First-principles data

1. amorphous InGaZnO4 of low density (5.53 g/cm³), H atom (neighbours Zn at 1.82 Å (which has 3 O), In at 1.90 Å (4 O); nearest O at 2.58 and 2.73 Å) at an O vacancy holding one H (charge +1; as H on metal; the missing O was bonded to 1 In, 1 Ga and 1 Zn; nearest metals Zn at 1.9 Å, In at 2.1 Å, Ga at 2.7 Å, Zn at 3.4 Å and Zn at 3.4 Å): LAK on r2SCAN geometries (remark: such values missed their lab check, which had only other elements; a learned potential made the glass; includes a lasting rearrangement of the glass) NQCC C_Q for ²H 0.050 MHz, asymmetry parameter of the nuclear quadrupole interaction 0.25
2. CoCp2 adsorbed on α-cristobalite SiO2(101) with 4.9 single silanols per nm², coverage 0.61 per nm², intact: r2SCAN+rVV10 Bader net charge on the adsorbed molecule or its fragments 0.05 e, change in vacuum level on adsorption -0.43 eV, unsigned net spin moment of the adsorbate by Hirshfeld population analysis 0.98 μ_B